the reaction HI* → H* + I* on Ru(0001) precovered with 2.9 PF3 per nm², 1.02 nm² cell
functional: harmonic transition-state theory on RPBE//rev-vdW-DF2
remark: the saddle is mainly another motion than the bond's breaking
log10(k$_{1}$/s⁻¹), forward step, T = 200 °C: 12.3
log10(k$_{1}$/s⁻¹), forward step, T = 300 °C: 12.4
log10(k$_{1}$/s⁻¹), forward step, T = 400 °C: 12.4
base-10 logarithm of the per-site reverse rate constant in s⁻¹ at 300 °C and unit coverages: -5.4

AlN(10-10), otherwise clean, reaction C2H5* + H* → C2H6(g) (recombinative desorption) at two top atoms that face each other across a trough (Al-C2H5 and N-H), cell area 1.23 nm²
functional: RPBE//r2SCAN+rVV10
remark: not checked against measurements; the initial surface has a lower form
reaction energy ΔE with the products at infinite separation: 0.49 eV

the aqueous half-reaction [Cu(H2P2O7)(H2O)5] + e⁻ ⇌ [Cu(H2P2O7)(H2O)2]⁻ + 3 H2O, ligand, in any protonation state: pyrophosphate
functional: ωB97M-V/C-PCM//B3LYP-D4 with no outer waters and a literature proton hydration energy
remark: the same calculation in ωB97M-V/SMD missed its lab check
standard redox potential (vs. SHE): 0.48 V

solid Ni(thd)2(tmeda), crystal of discrete molecules packed in P21/c, 4 f.u. in the primitive cell
functional: r2SCAN+rVV10//rev-vdW-DF2
remark: the same calculation in rev-vdW-DF2 missed its lab check on differences between like compounds
static sublimation energy without vibrational contributions: 145.6 kJ/mol
approximate solid-to-gas enthalpy change at 298 K (static energy change − 2RT): 140.7 kJ/mol

amorphous oxide with a metal composition of In:Ga:Zn = 1:4:1, O atom (bonded to 1 In, 1 Ga and 1 Zn; 3.40 Å from the defect) at interstitial H (charge -1; as H on metal; nearest metals In at 1.9 Å, Ga at 1.9 Å, Zn at 2.6 Å, Ga at 2.8 Å and Zn at 3.1 Å)
functional: r²SCAN
remark: such values missed their lab check; a learned potential made the glass; usually not the lowest form at this charge; includes a lasting rearrangement of the glass
¹⁷O C_Q: 5.67 MHz
η$_{Q}$: 0.27

O vacancy with two H inside, in amorphous InGaZnO (cation ratio In:Ga:Zn = 1:1:4), average over sites
functional: HSE06 + transition-state theory with r2SCAN prefactors
remark: a learned potential made the glass; not checked against measurements
decimal logarithm of the per-second rate of the lowest-barrier step from two metal-bonded H to one metal-bonded H plus a hydroxyl group at 100 °C, charge 0: -6.2
decimal logarithm of the per-second rate of the lowest-barrier step from two metal-bonded H to one metal-bonded H plus a hydroxyl group at 250 °C, charge 0: -0.8
decimal logarithm of the per-second rate of the lowest-barrier step from two metal-bonded H to one metal-bonded H plus a hydroxyl group at 400 °C, charge 0: 2.3

the product complex of the gas-phase ligand exchange Mo((CH3)3CN)2(N(CH3)2)2 + Al(CH3)3 → Mo((CH3)3CN)2(N(CH3)2)(CH3) + Al(N(CH3)2)(CH3)2, singlet
functional: PW6B95-D3(BJ)//ωB97X-D3(BJ)
remark: not checked against measurements
H(298 K) − ΣH(free reactants, 298 K): -175.5 kJ/mol

alpha-alumina, sulfur substituting for oxygen (S$_\text{O}$), defect charge +4, off-center S resembling an interstitial next to a vacancy, scattering by free carriers excluded, 1e20 defects per cm³
functional: PBEsol (partly with r2SCAN force constants) + T-matrix and Boltzmann transport
remark: the same calculation in r2SCAN missed its lab check on dopants that give free carriers; the defect's scattering is probably a little low
300 K lattice thermal conductivity k$_{⊥c}$: 22.6 W/m·K
κ$_{ph}$(300 K) along c: 22.4 W/m·K

HfZrO$_{4}$ (HZO) [Pc], platinum substituting for hafnium (Pt$_\text{Hf}$), polar orthorhombic phase, Hf and Zr in alternate (001) planes, charge -3, spin 1/2, about C1 symmetry, nucleus: O with 2 Zr at 2.05 to 2.19 Å and 1 Hf at 2.15 Å, 2.64 Å from the atom with the most spin
functional: PBEsol on HSE06 geometries
remark: this charge is never the stable one
Fermi contact hyperfine coupling a$_{iso}$ of ¹⁷O: -32.1 MHz
¹⁷O dipolar hyperfine coupling T (A∥ = a$_{iso}$ + 2T): -15.2 MHz
Voronoi spin population of the atom: 0.108 electrons

near-interfacial O_i defect in an a-Al$_{2}$O$_{3}$/a-In$_{3}$GaZn$_{2}$O$_{8}$ stack, amorphous Al$_{2}$O$_{3}$ layer, 1.5 Å away from interface 2, bonded to 2 oxygen when the charge is +2, and to 2 aluminum and 1 gallium when it is -2
functional: HSE06
remark: one site in one model; its depth differs with its charge; this method missed its lab check; includes rebonding
vertical defect level above the valence band edge of amorphous In$_{3}$GaZn$_{2}$O$_{8}$, charge state +1 to 0: 2.85 eV
Franck-Condon shift in the final state of the +1 → 0 charge transition: 1.98 eV
1D configuration coordinate offset ΔQ, charge states +1/0: 19.0 amu^½ Å

Si(100)-(2×1) with every dimer capped by one OH and one H, the OH groups aligned on one side of the row, O atom (in a molecule with no bond to the surface; bonded to C; accepting an H bond from O) of intact adsorbed EtCOOH, adsorbate coverage of 0.85 per nm²
functional: HSE06 ΔSCF on r2SCAN+rVV10 geometries
remark: the surface is metastable, as it has a lower form; at best metastable, as a reacted form is lower
binding energy E$_{b}$ of the oxygen 1s level with respect to the vacuum level of the surface without adsorbates (calibrated to one measured line): 536.57 eV

MgF$_{2}$ (magnesium fluoride) [P4$_{2}$/mnm], rutile-type, tension parallel to [110] (other stress components fully relaxed)
functional: r²SCAN
remark: not checked against measurements; in r2SCAN an instability sets in before the peak
engineering strain corresponding to the ideal tensile strength: 15 %

bare hexagonal La$_{2}$O$_{3}$(0001), ordered monolayer of the thiol C8H18S (R-SH → RS* + H*, R = octyl, H* on a surface anion), 4.99 molecules/nm², 2 per cell
functional: BEEF-vdW on rev-vdW-DF2 geometries
remark: not checked against measurements; includes a rearrangement of the surface
ΔE$_{rxn}$ per molecule (vs uncoated surface + gas, negative if favourable): -0.72 eV

wurtzite gallium nitride, lithium substituting for gallium complexed with manganese substituting for gallium (Li$_\text{Ga}$–Mn$_\text{Ga}$), charge +1, spin 1/2, about Cs symmetry, nucleus: Ga with 4 N at 1.92 to 2.00 Å, 3.17 Å from the atom with the most spin, mean of 2 alike
functional: DD-PBE0 on HSE06 geometries
remark: the ground state is unsure; may not be the lowest state of this charge; may be spin-contaminated; the isotropic part lacks core polarization
⁶⁹Ga isotropic hyperfine coupling: 61.0 MHz
Ga-69 dipolar hyperfine constant A$_{dip}$ (A∥ = A$_{iso}$ + 2A_dip): 4.83 MHz

F-terminated amorphous HfO$_{2}$ (6.7 F nm⁻²), surface Hf atom (bonded to 4 O and 2 F, and to F of the adsorbate; 3.3 Å below the adsorbate-free surface's top heavy atom) beside intact adsorbed MoF6, adsorbate coverage of 0.84 per nm²
functional: r2SCAN ΔSCF on r2SCAN+rVV10 geometries
remark: its lab check passed, but had no case like this; one small patch, and a learned potential made the glass; the surface is metastable, as it has a lower form; its calibration, in a metal, may not carry over; a bond of the surface opens; less sure for a transition metal in a compound
binding energy E$_{b}$ of the hafnium 4f7/2 level with respect to the vacuum level of the surface without adsorbates (calibrated to one measured line): 22.70 eV

C [Fd-3m], B on C's site next to S on C's site, charge 0, spin 1/2, about Cs symmetry, nucleus: C with 4 C at 1.53 to 1.56 Å, 2.47 Å from the atom with the most spin, mean of 2 alike
functional: HSE06
A(¹³C) principal value (smallest in magnitude): 40.9 MHz
middle principal component of the carbon-13 HFC tensor (ordered by magnitude): 41.7 MHz
¹³C hyperfine tensor eigenvalue with the largest absolute value: 44.2 MHz
core polarisation term of the ¹³C isotropic HFCC: 1.01 MHz

clean Al(111), ordered monolayer of the carboxylic acid C11H5F17O2 (R-COOH → RCOO* + ½ H2, R = 1H,1H,2H,2H-perfluorodecyl), 3.63 molecules/nm², 1 per cell
functional: optB88-vdW on rev-vdW-DF2 geometries
remark: not checked against measurements; noisy by about 0.05 eV
work function of the bare surface: 4.23 eV

W$_{2}$C (ditungsten carbide) [P-31m], gold substituting for carbon (Au$_\text{C}$), most favorable crystallographically distinct site, rich conditions limited only by the pure elements or spontaneous vacancies, no other intermetallics or compounds included
functional: RPBE on r2SCAN geometries
remark: not checked against measurements
dissolution energy of Au from bulk Au (W-rich): 5.89 eV
dissolution energy of Au from bulk Au (C-rich): 5.99 eV

Mo thermal ALD on Mo(110) with a MoCp2H2–O$_{2}$–CH$_{3}$OH pulsing sequence, doses: 10 Pa for 2 s then 100 Pa for 10 s then 100 Pa for 10 s, with 5 s purges
functional: a mean-field microkinetic model on rev-vdW-DF2 (worse than guessing on published processes)
remark: this model missed its lab check; the precursor already loosens a ligand as it lands; the model has no sink for the precursor's carbon, so any that stays limits growth; saturation is unsure, as dense layers rebuild the surface; self-limited growth, with solid Mo2C favoured; the cycles swing, perhaps falsely, and their mean is taken
net Mo growth per cycle at 100 °C: 1.2 atoms/nm²

the reaction Rh(CH2CHCH2)(CO)2* → Rh(CH2CHCH)(CO)2* + H* on Al/Rh-terminated RhAl(110) precovered with 2.0 CH2CHCH2 per nm², 1.01 nm² cell
functional: harmonic transition-state theory on optB88-vdW//rev-vdW-DF2
remark: the same calculation in rev-vdW-DF2 missed its lab check on clean surfaces' barriers; may be too fast, as any rise to the separated fragments isn't counted
log10(k$_{1}$/s⁻¹), forward step, T = 200 °C: 3.4
log10(k$_{1}$/s⁻¹), forward step, T = 300 °C: 5.1
log10(k$_{1}$/s⁻¹), forward step, T = 400 °C: 6.4
log10 of the reactive uptake coefficient at 300 °C, excluding site blocking by the layer: 0.0

acid-hydrolytic rupture of the Si–N linkage of Si(OH)$_{3}$-NHSiH$_{3}$ (a molecular model of silicon nitride) by H$_{3}$O⁺ in aqueous media, +1 explicit H2O, [etchant] = 1 M, associative route
functional: ωB97M-V/C-PCM//B3LYP-D4
remark: this method missed its lab check; with so few waters the separated reactants lie too high, so the etchant seems too reactive
ΔG$_{RC}$ relative to isolated reactants (T = 25 °C): -4.1 kJ/mol
relative Gibbs energy of TS1 (Si-O formation, 25 °C, separated reactants taken as zero): -0.1 kJ/mol
free energy of the adduct intermediate relative to the isolated reactants at 25 °C: -4.3 kJ/mol
ΔG(separated reactants → TS2) for Si–N bond cleavage with transfer of hydrogen at 25 °C: 15.4 kJ/mol
Gibbs free energy of the product complex relative to the separated reactants at 25 °C: -66.3 kJ/mol

cubic gallium phosphide, interstitial helium diffusion, path: the lowest for long-range travel, charge 0
functional: r²SCAN
remark: not checked against measurements
diffusion energy barrier: 0.78 eV
migration volume ΔV$_{m}$ = ∂E$_{m}$/∂P: 2.5 Å³
strain derivative of the migration barrier for biaxial strain in the (001) plane (tensile positive): -15 meV/%
lower limit over orientations of the slope of hopping barrier versus tensile strain, uniaxial loading along [110]: -27 meV/%
highest change in migration barrier per unit tensile strain over all orientations, uniaxial stress along [110]: 12 meV/%

individual O atom on the (111) surface of Rh
functional: RPBE
remark: the same calculation in r2SCAN+rVV10 missed its lab check on barriers
ΔE$_{hop}$, easy direction: 0.437 eV

wurtzite zinc oxide [P6$_{3}$mc], copper substituting for zinc complexed with sodium substituting for zinc (Cu$_\text{Zn}$–Na$_\text{Zn}$), charge -1, Cs symmetry, atom: the defect's Na, with 4 O as neighbours
functional: HSE06 at r2SCAN's lattice
highest single-atom vibrational wavenumber with all other atoms frozen: 283 cm-1

intermediate in the aqueous cleavage of the Si-N bond of Si(CH3)(OH)2-NHSiH3 (a cluster model of SiCN) by HF with H3PO4, 3 further explicit waters, etchant at 1 mol/L, its parts already together, associative path; at this point: adduct
functional: B3LYP-D4/C-PCM
r(Si–N_leaving): 2.004 Å
Si–F distance to the incoming group: 1.752 Å
bond angle between the newly attached and departing groups: 170 °

CoH(PF$_{3}$)$_{4}$* → CoH(PF$_{3}$)$_{3}$* + PF$_{3}$* on Co/Si-terminated CoSi(100) with 15.4 Si/nm² preadsorbed, supercell area of 1.56 nm²
functional: RPBE//rev-vdW-DF2
remark: the layer is metastable; a lower path, on which other bonds change too, may exist; the reactant is unbound in this method, so this means little
reaction barrier measured from the adsorbed reactant: 1.64 eV

the aqueous cleavage of the Hf-N bond of Hf(NH2)3-NHHf(NH2)3 (a cluster model of a nitrogen-rich nitride of Hf) by F⁻, 3 further explicit waters, etchant at 1 mol/L, a path on which the metal first binds the new group
functional: ωB97M-V/SMD//B3LYP-D4
remark: this method missed its lab check; includes the metal's uptake of water; the metal may hold too few waters; forms with a further bridge, which can be much lower, were left out
first-intermediate electronic energy (after the metal binds a new group other than water, before bond cleavage) referenced to the reactants at infinite separation: -453.5 kJ/mol
electronic energy of the second transition state (hydrogen transfer) with respect to the isolated reactants: -418.4 kJ/mol
electronic energy of the second reaction intermediate referenced to the free reactants (before bond cleavage, metal bearing a new non-water ligand): -430.8 kJ/mol
ΔE(TS3, Hf–N cleavage) relative to isolated reactants: -396.7 kJ/mol

Al4 As1 Sb3 [P-43m], silver substituting for aluminum (Ag$_\text{Al}$), ordered alloy
functional: r2SCAN+rVV10
remark: this charge state isn't settled
Bader charge on Ag for defect charge state q = 0: -0.05 e

h-boron nitride [P6$_{3}$/mmc], magnesium substituting for boron (Mg$_\text{B}$), μ$_{tot}$(q = +1) = 2 μB, μ$_{tot}$(q = 0) = 1 μB
functional: HISS
remark: it has rearranged away from the named sites; such values missed their lab check
vertical optical emission energy, conduction band to defect, charge +1 before capture: 4.27 eV
Franck-Condon photoionization energy for electron release from charge 0: 5.63 eV
E$_{em}$ for hole capture at q = 0 (vertical, if radiative): 0.63 eV
vertical photoionisation energy for hole release from charge state +1: 1.99 eV

amorphous gallium-zinc oxide (1:1 Ga:Zn), O atom (bonded to 2 Ga and 1 Zn; 2.83 Å from the defect) at an O vacancy holding two H (charge +2; as one H on metal and a hydroxyl; the missing O was bonded to 2 Ga and 1 Zn; nearest metals Zn at 1.7 Å, Ga at 1.8 Å, Ga at 3.0 Å, Ga at 3.1 Å and Ga at 3.6 Å)
functional: r²SCAN
remark: such values missed their lab check; a learned potential made the glass; includes a lasting rearrangement of the glass
¹⁷O C_Q: 4.83 MHz
η$_{Q}$: 0.79

the reaction SiH4* → SiH3* + H* on Si-terminated tetragonal WSi2(112) precovered with 18.5 W per nm², 1.24 nm² cell
functional: rev-vdW-DF2
remark: this method missed its lab check on clean surfaces' barriers; an adsorbed state may be short-lived; the surface itself rearranges; the layer rearranges into a higher form than its reference, and a lower one may exist; the layer is metastable; only an estimate, as no saddle converged
reverse activation barrier from the separately adsorbed products: 1.48 eV

SiO$_{2}$/strained-Si$_{0.75}$Ge$_{0.25}$(001) (in-plane lattice constant of Si), O atom (bonded to 2 Si at 1.59 to 1.70 Å with an angle of 163°; 2.4 Å from the defect's centre; 0.4 Å into the Si0.75Ge0.25 from the interface) at a Ge vacancy (charge -1; spin moment 1 μB; 2.1 Å into the Si0.75Ge0.25 from the interface) in a stack
functional: PBEsol ΔSCF on HSE06 geometries
remark: atoms' shifts narrowly missed their lab check; one small model of the interface; the alloy is an ordered stand-in
O 1s chemical shift due to initial-state effects, relative to the same atom in the defect-free system: -0.85 eV
final-state component of the O 1s CLS vs. the same atom in the defect-free cell: -0.22 eV